Calculated properties

With r²SCAN, we obtain for CrB₄ [No. 71] (uniaxial strain ∥ [100]: -0.8%) a density of states N(E) averaged over approximately E_F ± 0.2 eV of 0.091 states/eV per atom, an elastic strain energy of 0.676 meV/atom and a σ (uniaxial, tension positive) of -3.861 GPa.
With PBEsol, we obtain for ordered Cs₂PtSTe₀.₅Se₀.₅ [No. 8] (under 6 GPa) an average volume per atom of 26.7 A^3/atom.
With r²SCAN, we obtain for Cu₂IrCo₃Ba₂ [No. 6] a ρ_calc of 7.615 g/cc, an average nearest-neighbour interatomic distance of 2.561 Å, an a-axis length of 6.082 Å, a b lattice parameter of 4.178 Å, a c of 7.211 Å and a β (conventional cell) of 113.5 degrees.
Calculations on Hf2ZnN [R-3m] with optB86b-vdW yield an average volume per atom of 15.3 A^3/atom.